Q: What does r2SCAN + T-matrix and Boltzmann transport give for Sb on As's site in cubic BAs (space group F-43m) (neutral, 1e20 defects/cm³) (remark: this method missed its lab check)?
A: The average phonon-defect scattering rate at 1.5 THz is 0.11 ns⁻¹, the average phonon-defect scattering rate at 2 THz is 0.43 ns⁻¹, the average phonon-defect scattering rate at 3 THz is 4.6 ns⁻¹, the average phonon-defect scattering rate at 4 THz is 57 ns⁻¹, the average phonon-defect scattering rate at 6 THz is 32 ns⁻¹ and the average phonon-defect scattering rate at 8 THz is 20 ns⁻¹.

Task: estimate the scalar-relativistic Hartree-Fock result for an isolated system of one neutral vanadium atom and one neutral strontium atom (lowest electronic state found, relative to the separated-atom limit) (remark: not checked against measurements).
Answer: interatomic potential at 0.25 Å 9185.8 eV, interatomic potential at 0.3 Å 6064.4 eV, interatomic potential at 0.35 Å 4152.0 eV, interatomic potential at 0.4 Å 2844.2 eV, interatomic potential at 0.45 Å 2022.0 eV and interatomic potential at 0.5 Å 1489.1 eV